Compound & Symmetry & System & Method & Remark & a_iso(⁹¹Zr) [MHz] \\
\hline
baddeleyite (ZrO2) & - & aluminum–yttrium complex (AlZr–YZr), charge -1, spin 1/2, about C1 symmetry, nucleus: Zr with 7 O at 2.05 to 2.28 Å, 6.76 Å from the atom with the most spin & DD-PBE0 on HSE06 geometries & this charge is never the stable one; the isotropic part is numerically unsure by about 3 MHz; the isotropic part lacks core polarization & -1.25 \\
HfZrO4 & Pc & Sc on Hf's site next to Si on Hf's site, polar orthorhombic phase, Hf and Zr in alternate (001) planes, charge 0, spin 1/2, about C1 symmetry, nucleus: Zr with 7 O at 2.01 to 2.50 Å, 2.5 Å from the atom with the most spin & DD-PBE0 on HSE06 geometries & a lower, rearranged state exists; the isotropic part is numerically unsure by about 3 MHz; the isotropic part lacks core polarization & 2.14 \\